DFT results

r²SCAN+U run on Co2GeO3 in P-1, at 600 K finished: third-order force as a percentage of the second-order force for classical thermal displacements = 27, percentage contribution of four-phonon processes to the scattering of heat-carrying phonons = 12, tunnelling contribution as a percentage of thermal conductivity = 20
r²SCAN+U run on Ruddlesden-Popper MnSr2O4 finished: phonon cutoff frequency = 783 1/cm, highest zone-center longitudinal optical phonon frequency = 695 1/cm, centroid of the phonon DOS = 316 1/cm, Debye temp. (from avg. phonon frequency) = 606 K, largest phonon band gap = 0 1/cm, ZPE = 58.7 meV per atom
DFT (r2SCAN) run on Zn2GeSiAs4 in I-4 finished: cv at 298 K = 0.344 kJ/(kg K)
DFT (r2SCAN) run on tetragonal cesium hydrogen fluoride finished: NN H–F separation = 1.14 Å, NN Cs–F separation = 3.09 Å
DFT (r2SCAN) run on Ca3UO6 in R-3, at 600 K finished: frequency at 50% cumulative lattice thermal conductivity = 55 1/cm, frequency at 90% cumulative lattice thermal conductivity = 211 1/cm
DFT (r2SCAN) run on orthorhombic CoMn2Ge in Imm2 finished: rms vibrational amplitude of Ge in the a direction at 298 K = 0.075 Å, root mean square displacement (RMSD) of Ge along the crystallographic b axis at 298 K = 0.083 Å, u_rms of Ge along c at 298 K = 0.087 Å
r²SCAN + spin-orbit coupling run on orthorhombic Cu3PSe2S2 in Pmn2_1 (remark: The undoped crystal's own electrons and holes change the coefficient by 10 μV/K or more up to 10¹⁹ per cm³ at 900 K, and the second set's often at heavier doping and lower temperature too. Those values hang on the gap, and on giving electrons and holes the same relaxation time. r2SCAN usually makes a gap too narrow. HSE06 gives these bands a gap of 1.56 eV) finished: S_undoped(600 K) with DOS scattering = -562 μV K⁻¹, S_undoped(900 K) with DOS scattering = -313 μV K⁻¹
PBEsol + spin-orbit coupling run on B2 AlIr in Pm-3m finished: Tc (μ* = 0.10) = 0.00 K, Tc (μ* = 0.16) = 0.00 K